Simulation summary

r2SCAN meta-GGA run on alpha-quartz SiO2, lead-for-silicon substitution, minimum-energy configuration at every charge state (remark: not checked against measurements) finished: P_min (q = 0), lowest principal value of the elastic dipole tensor Pij (P > 0 for expansion) = 0.1 eV, intermediate eigenvalue of the elastic dipole tensor in charge state 0 (positive for lattice expansion) = 3.9 eV, highest principal component of the elastic dipole tensor, P_max (charge state 0, positive for expansion of the host) = 7.5 eV